## BN (F-43m), Cu on B's site, charge 0, spin 1, about C2v symmetry, nucleus: Cu with 4 N at 1.79 to 1.82 Å, part of the defect and with the most spin
HSE results
remark: not checked against measurements
CQ(⁶³Cu): -84.7 MHz
EFG asymmetry parameter η: 0.82

## monoclinic HfO2 (P2_1/c, no. 14), defect pair of lutetium incorporated on the hafnium sublattice and interstitial copper, charge -1, spin 1/2, about C1 symmetry, nucleus: Cu with 4 O at 1.96 to 2.34 Å, 3 Hf at 2.59 to 2.74 Å and 1 Lu at 2.64 Å, part of the defect and with the most spin
DD-PBE0 on HSE06 geometries results
remark: not checked against measurements; this charge is never the stable one
CQ(⁶³Cu): -42.3 MHz